formula, space group, theory, electronic permittivity, refractive index, birefringence, reflectance below the gap, electronic polarisability [Å³ per formula unit]
Co₃ZnF₈, #21, HSE06 hybrid DFT, 2.20, 1.48, 0.069, 0.038, 10.7
ZrBaTeO₆, #163, HSE06 hybrid DFT, 3.23, 1.80, 0.174, 0.081, 14.9